Simulation summary

An N atom (in C4H15HfN4; bonded to 2 H and N; accepting an H bond from N) of the adsorbed product of the step N-Hf(NMe2)3* + N2H4 → N-Hf(NMe2)2(NHNH2)* + HNMe2 (earlier: Hf(NMe2)4 binds at N-H and loses NMe2 as HNMe2) on (0001)-oriented β-Si3N4 with surface concentrations of 6.0 × 10¹⁴ NH2/cm² and 6.0 × 10¹⁴ NH/cm² (surface coverage 0.67 nm⁻²) was studied in r²SCAN ΔSCF on r²SCAN+rVV10 geometries (remark: its lab check passed, but had no case like this; the product may have lower forms), where its core-level N 1s binding energy (from the vacuum level of the adsorbate-free surface, calibrated to one measured line) equals 403.78 eV, its core-level N 1s binding-energy shift (relative to the substrate's own line) equals 3.36 eV, its initial-state part of the N 1s shift (relative to the substrate's own line) equals 2.26 eV and its final-state (screening) part of the N 1s shift (relative to the substrate's own line) equals 1.10 eV.